Crystal & Space group & Case & Theory & Remark & Result & measured \\
\hline
Pd₉Cd₂In & P-3m1 & - & HSE12 & - & density of states within about 0.4 eV of the Fermi energy 0.520 states/eV per atom; excess enthalpy over a mechanical mixture of Pm-3m Pd₃In and Pm-3m Pd₃Cd -1.257 meV per atom & - \\
Cu₃AgBr₄ & P-43m & - & r2SCAN+D3(BJ) & - & directional harmonic mean hole mass ⟨1/m_h*⟩⁻¹ 0.709 m0 & - \\
ordered ZnS₀.₅Se₀.₂₅Te₀.₂₅ & Pm & - & r2SCAN+D3(BJ) & - & calculated lowest direct bandgap 1.459 eV & - \\
YIn₂Sc₃O₆ & C2/m & - & r²SCAN & - & density of states within about 0.4 eV of the Fermi energy 0.319 states/eV per atom; highest zone-center phonon frequency of the computed cell 621.5 cm-1; excess enthalpy over a mechanical mixture of R-3m YScO₂ and R-3m InScO₂ 22.32 meV per atom & - \\
GaAlNP & P3m1 & - & HSE & - & lowest ω_opt(Γ) (< 0 if imaginary) 72.54 cm-1 & - \\
cadmium telluride & R3m & - & HSE & - & a 8.034 Å; b 4.638 Å; c-axis lattice parameter 11.70 Å; calculated density 5.636 g cm⁻³; average nearest-neighbor distance 2.841 Å; average distance from Cd to its 4 nearest neighbors 2.842 Å & CdTe (cubic, F-43m): density = 5.86 g/cm³ \\
KBa₂TlI₆ & R3 & - & PET-MAD-S 1.6 (machine-learned potential) & - & arithmetic mean of the Voigt and Reuss shear moduli 2.55 GPa; modulus of elasticity (Hill average) 7.15 GPa; elastic tensor component C11 16.22 GPa; elastic tensor component C12 11.96 GPa; elastic tensor component C13 10.75 GPa; elastic tensor component C33 12.83 GPa & - \\
copper stannate & Pnma & - & r²SCAN & - & atomic volume 11.0 Å³ per atom & - \\
ordered SnSi₁.₅Ge₀.₅C₂ & R3m & at 6 GPa & optB88-vdW & - & density of states within about 0.2 eV of the Fermi energy 0.123 states/eV per atom & - \\
Cs2NaRhCl6 & Fm-3m & - & DFT-LDA & - & E_f -1.67 eV per atom & - \\
CsLiCu2Br4 & I222 & -1% uniaxial strain along [100] & GGA-PBEsol & without LO-TO splitting & ω_max(Γ) 313 cm-1 & - \\
Cu2Ga2SeTe3 & C2 & - & r²SCAN & - & calculated lowest direct bandgap 0.644 eV & - \\
ordered Ge₀.₂₅Si₀.₇₅ & P-4m2 & -1.5% biaxial strain in the (001) plane & rSCAN & - & atomic volume 20.3 Å³ per atom & - \\
K₂CaH₃F & Immm & +1% biaxial strain in the (001) plane, other dimensions held & PET-MAD-S 1.6 (machine-learned potential) & - & lowest ω_opt(Γ) (< 0 if imaginary) 56.73 cm-1 & - \\
GaAl₂N₃ & I-4m2 & +2.4% uniaxial strain along [100] & r²SCAN & - & c-axis lattice parameter 13.01 Å; calculated density 4.220 g cm⁻³; average nearest-neighbor distance 1.905 Å; minimum first-shell distance around Ga 1.951 Å; longest Ga–X distance (X = first-shell neighbor) 1.961 Å; mean lateral strain ε_lat -0.601 % & - \\
tantalum diarsenide & C2/m & - & r²SCAN & - & atomic volume 18.1 Å³ per atom & - \\